bare Au(111) surface, ordered monolayer of the carboxylic acid C12H25NO2 (R-COOH → RCOO* + ½ H2, R = 11-aminoundecyl)
functional: rev-vdW-DF2
remark: not checked against measurements; without the herringbone reconstruction; a small difference, which magnifies errors
reaction energy per added molecule (on going from 3.92 to 4.58 per nm², negative if favourable): -0.6 eV
reaction energy per added molecule (on going from 4.58 to 5.49 per nm², negative if favourable): -1.3 eV